Computed values

monoclinic AlGa<sub>3</sub>Se<sub>4</sub>Te<sub>2</sub> [Cm] was studied in r²SCAN, where its electron effective mass equals 0.20 m_e.

trigonal VTaP<sub>2</sub> [P-3m1] (at the lattice parameters of VWP<sub>2</sub>) was studied in r²SCAN+SOC, where its density of states within about 0.2 eV of the Fermi level equals 0.431 states/eV per atom.